With r2SCAN+rVV10, we obtain for a (310)-oriented Rh<sub>4</sub>AgIn<sub>5</sub> surface in P4/m an E<sub>surf</sub> of 1.3 J m-2.

With r2SCAN+U+rVV10, we obtain for a (201)-oriented CuTaO<sub>3</sub> surface in C2/m an E<sub>surf</sub> of 1.1 J m-2.

With r2SCAN+rVV10, we obtain for a (20-1)-oriented LaI<sub>2</sub>Cl surface in P2<sub>1</sub>/m an E<sub>surf</sub> of 0.2 J m-2.

With r2SCAN meta-GGA, we obtain for a (102)-oriented Cr<sub>4</sub>ReB<sub>3</sub> surface in I4/mcm an E<sub>surf</sub> of 2.7 J m-2.

Calculations on a (106)-oriented MgAl<sub>6</sub>SiAs<sub>8</sub> surface in P-42m with r2SCAN meta-GGA yield an E<sub>surf</sub> of 0.8 J m-2.

With r2SCAN meta-GGA, we obtain for the (100) surface plane of magnesium sulfide (MgS) in Cm an E<sub>surf</sub> of 0.5 J m-2.

Calculations on a (100)-oriented HfTa<sub>2</sub>Ir<sub>2</sub>CuInSn<sub>2</sub> surface in Imm2 with r2SCAN meta-GGA yield an E<sub>surf</sub> of 2.1 J m-2.

With r2SCAN meta-GGA, we obtain for the (010) surface of CuZn23O24 in C2/m an E<sub>surf</sub> of 0.8 J m-2.